Computed values

Within r2SCAN, the 121Sb Mössbauer spectrum of Ti5B2Sb (I4/mcm) is found to have a Sb Mössbauer isomer shift with respect to InSb of 2.45 mm/s, an e²qQ for Sb of -3.96 mm/s, an electric field gradient Vzz at Sb of 9.04 ×10²¹ V/m² and an EFG asymmetry (Sb) of 0.00.

Within r2SCAN, Sb-121 Mossbauer data on InPt2SrSb (P2_1/m) is found to have a Sb Mössbauer isomer shift with respect to InSb of 1.38 mm/s, an e²qQ for Sb of -1.99 mm/s, an electric field gradient Vzz at Sb of 4.54 ×10²¹ V/m² and an EFG asymmetry (Sb) of 0.19.

Sb-121 Mossbauer data on Sm3SbO3 (C2/m) was studied in r2SCAN, where its Sb Mössbauer isomer shift with respect to InSb equals 1.38 mm/s, its e²qQ for Sb equals -1.63 mm/s, its electric field gradient Vzz at Sb equals 3.72 ×10²¹ V/m² and its EFG asymmetry (Sb) equals 0.55.

Within r2SCAN, Sb-121 Mossbauer data on RuLi4SbO6 (C2) is found to have a Sb Mössbauer isomer shift with respect to InSb of 6.31 mm/s, an e²qQ for Sb of -1.19 mm/s, an electric field gradient Vzz at Sb of 2.70 ×10²¹ V/m² and an EFG asymmetry (Sb) of 0.53.

Within r2SCAN+rVV10, the 121Sb Mössbauer spectrum of La6SbAs2S3 (C2/m) is found to have a Sb Mössbauer isomer shift with respect to InSb of 1.11 mm/s, an e²qQ for Sb of -0.64 mm/s, an electric field gradient Vzz at Sb of 1.47 ×10²¹ V/m² and an EFG asymmetry (Sb) of 0.70.

The 121Sb Mössbauer spectrum of CsNa2Sb (Pmmn) was studied in r2SCAN+rVV10, where its Sb Mössbauer isomer shift with respect to InSb equals 1.00 mm/s, its e²qQ for Sb equals -2.48 mm/s, its electric field gradient Vzz at Sb equals 5.65 ×10²¹ V/m² and its EFG asymmetry (Sb) equals 0.08.

The 121Sb Mössbauer spectrum of Cd2ScSbO6 (R3) was studied in r2SCAN, where its Sb Mössbauer isomer shift with respect to InSb equals 8.29 mm/s, its e²qQ for Sb equals -0.17 mm/s, its electric field gradient Vzz at Sb equals 0.38 ×10²¹ V/m² and its EFG asymmetry (Sb) equals 0.00.

Within r2SCAN, the 121Sb Mössbauer spectrum of ScHfSb2 (R-3m) is found to have a Sb Mössbauer isomer shift with respect to InSb of 1.66 mm/s, an e²qQ for Sb of 0.22 mm/s, an electric field gradient Vzz at Sb of -0.50 ×10²¹ V/m² and an EFG asymmetry (Sb) of 0.00.

Sb-121 Mossbauer data on InSc4C2Sb (P-6m2) was studied in r2SCAN, where its Sb Mössbauer isomer shift with respect to InSb equals -0.74 mm/s, its e²qQ for Sb equals 15.37 mm/s, its electric field gradient Vzz at Sb equals -35.1 ×10²¹ V/m² and its EFG asymmetry (Sb) equals 0.00.

Within r2SCAN, Sb-121 Mossbauer data on RhSbO4 (Cmmm) is found to have a Sb Mössbauer isomer shift with respect to InSb of 7.05 mm/s, an e²qQ for Sb of 4.92 mm/s, an electric field gradient Vzz at Sb of -11.2 ×10²¹ V/m² and an EFG asymmetry (Sb) of 0.89.

Within r2SCAN+rVV10, Sb-121 Mossbauer data on Sn2Cs2Sb2Te (C2/m) is found to have a Sb Mössbauer isomer shift with respect to InSb of -0.82 mm/s, an e²qQ for Sb of -5.37 mm/s, an electric field gradient Vzz at Sb of 12.2 ×10²¹ V/m² and an EFG asymmetry (Sb) of 0.57.

Within r2SCAN+rVV10, Sb-121 Mossbauer data on Ca2Sb (I4/mmm) is found to have a Sb Mössbauer isomer shift with respect to InSb of 1.63 mm/s, an e²qQ for Sb of 1.55 mm/s, an electric field gradient Vzz at Sb of -3.53 ×10²¹ V/m² and an EFG asymmetry (Sb) of 0.00.